## orthorhombic AgBiSCl₂ (Cmcm, #63)
vdW-DF3-opt2 results
formation energy from the elements: -0.74 eV atom⁻¹

## tetragonal CaCdF₄ (P4/mmm, #123)
DFT (r2SCAN) results
formation energy from the elements: -3.37 eV atom⁻¹